Calculated properties

Calculations on a neutral W-on-Mo antisite in TaVW4Mo2 (P-4m2) (32-atom cell, from the pure elements) with GGA-PBEsol yield a formation energy E_f of 0.06 eV.